DFT results

compound	space group	functional	resistivity × MFP, worst axis [×10⁻¹⁶ Ω m²]
MgRuCuGa	Pmmm	r²SCAN	16.5
Sr2Rh3IrGe4	P-4m2, no. 115	r²SCAN	25.2